4H-SiC, Cl_C–Al_Si center, 4H polytype, charge -2, on the C site with 4 Si at 1.88 to 1.90 Å and the Si site with 4 C at 1.88 to 1.89 Å; r2SCAN (remark: such values missed their lab check); initial-state C 1s BE shift vs. pristine bulk (one atom, 5.6 Å from defect center): -0.73 eV